r2SCAN meta-GGA run on one H atom captured in an O vacancy in a-InSnZnO_x (In:Sn:Zn = 4:1:1), charge +1, with H bonded to In at 1.79 Å, In at 1.92 Å, and 2.61 Å from the nearest O (remark: a learned potential made the glass; this method's wavenumbers just missed their lab check) finished: highest harmonic wavenumber of H = 1734 cm-1, Bader charge of H = -0.42 e
r2SCAN meta-GGA run on an O vacancy holding one H in amorphous In-Mg oxide (In:Mg = 5:1), charge -1, with H bonded to In at 1.92 Å, In at 2.22 Å, In at 2.23 Å, and 2.48 Å from the nearest O (remark: a learned potential made the glass; this method's wavenumbers just missed their lab check) finished: highest harmonic wavenumber of H = 1303 cm-1, Bader charge of H = -0.51 e
r2SCAN meta-GGA run on H interstitial in amorphous In-Si-Zn-O (In:Si:Zn = 3:1:2), charge -1, with H bonded to Zn at 1.66 Å, In at 1.99 Å, and 2.34 Å from the nearest O (remark: a learned potential made the glass; this method's wavenumbers just missed their lab check) finished: highest harmonic wavenumber of H = 1640 cm-1, Bader charge of H = -0.47 e
r2SCAN meta-GGA run on interstitial H in non-crystalline Sn-Zn oxide of metal ratio Sn:Zn = 1:1, charge -1, with H bonded to Sn at 1.77 Å, Zn at 2.02 Å, and 2.39 Å from the nearest O (remark: a learned potential made the glass; this method's wavenumbers just missed their lab check) finished: highest harmonic wavenumber of H = 1716 cm-1, Bader charge of H = -0.40 e
r2SCAN meta-GGA run on interstitial H in non-crystalline Sn-Zn oxide of metal ratio Sn:Zn = 1:2, charge -1, with H bonded to Sn at 1.71 Å, Zn at 1.86 Å, and 2.40 Å from the nearest O (remark: a learned potential made the glass; this method's wavenumbers just missed their lab check) finished: highest harmonic wavenumber of H = 1966 cm-1, Bader charge of H = -0.38 e
r2SCAN meta-GGA run on interstitial H in non-crystalline In-Si oxide of metal ratio In:Si = 14:1, charge -1, with H bonded to In at 1.87 Å, In at 1.98 Å, In at 2.04 Å, and 2.31 Å from the nearest O (remark: a learned potential made the glass; this method's wavenumbers just missed their lab check) finished: highest harmonic wavenumber of H = 1516 cm-1, Bader charge of H = -0.48 e
r2SCAN meta-GGA run on interstitial H in non-crystalline Sn-Zn oxide of metal ratio Sn:Zn = 2:1, charge -1, with H bonded to Sn at 1.72 Å, and 2.48 Å from the nearest O (remark: a learned potential made the glass; this method's wavenumbers just missed their lab check) finished: highest harmonic wavenumber of H = 1891 cm-1, Bader charge of H = -0.33 e
r2SCAN meta-GGA run on an O vacancy holding one H in amorphous In-W-Zn oxide (In:W:Zn = 3:1:2), charge -1, with H bonded to Zn at 1.68 Å, In at 1.90 Å, and 2.65 Å from the nearest O (remark: a learned potential made the glass; this method's wavenumbers just missed their lab check) finished: highest harmonic wavenumber of H = 1578 cm-1, Bader charge of H = -0.46 e